DFT results

| compound | symmetry | system | theory | remark | E_form [eV] |
|---|---|---|---|---|---|
| Mg4CdTe5 | R3m | neutral Te vacancy (site 2 of 5), 30-atom cell, from the pure elements | PET-MAD-S 1.6 (machine-learned potential) | - | 4.39 |
| BaCu intermetallic | R-3m | neutral vacancy on the Cu sublattice (V_Cu), 28-atom host supercell, Ba-rich regime | HSE06 | doubtful: it includes the strain energy of another functional's geometry | 0.38 |
| LaGaAl3 | I4mm | neutral Al vacancy (5-fold site), 45-atom cell, from the pure elements | PET-OMat-S (machine-learned potential) | - | 0.50 |
| Br3Cu2HgI | Cm | neutral vacancy on the Br sublattice (V_Br) (site 2 of 2), 35-atom cell, chemical potentials of the pure elements | r2SCAN+D4 | doubtful: it includes the strain energy of another functional's geometry | 1.90 |
| scandium platinum copper silicide (Sc2Pt3CuSi4) | P-4m2 | neutral Si on the Pt site (Si_Pt) (5-fold site), 40-atom cell, chemical potentials of the pure elements | r2SCAN | - | 2.36 |
| copper zinc fluoride (CuZnF5) | C2/c | neutral vacancy on the F sublattice (V_F) (site 1 of 3), 28-atom cell, chemical potentials of the pure elements | r2SCAN+D4 | not the ground state; doubtful: it includes the strain energy of another functional's geometry | 2.05 |
| barium iridium oxide (Ba2IrO4) | I4/mmm | neutral vacancy on the O sublattice (V_O) (next to 1 Ir), 35-atom cell, chemical potentials of the pure elements | MACE-MPA-0 (machine-learned potential) | - | 3.91 |
| LaRh2P2 | P3221 | neutral H interstitial, 30-atom cell, from the pure elements | HSE06 | doubtful: it includes the strain energy of another functional's geometry | 0.48 |
| magnesium zirconium niobium nitride (Mg4ZrNb3N8) | R-3m | neutral native N interstitial (N_i), 32-atom cell, chemical potentials of the pure elements | optB88-vdW | doubtful: it includes the strain energy of another functional's geometry | 3.23 |
| CrFLi2O2 | P-3m1 | neutral vacancy on the F sublattice (V_F), 24-atom cell, chemical potentials of the pure elements | HSE06 | not the ground state | 7.09 |
| O8SiTi3 | Pm | neutral vacancy on the O sublattice (V_O) (site 3 of 8), 24-atom cell, chemical potentials of the pure elements | PBEsol | - | 5.67 |
| tantalum niobium molybdenum selenide (Ta2Nb2MoSe10) | R3m | neutral vacancy on the Se sublattice (V_Se) (site 8 of 10), 45-atom cell, chemical potentials of the pure elements | r2SCAN+D3(BJ) | - | 2.54 |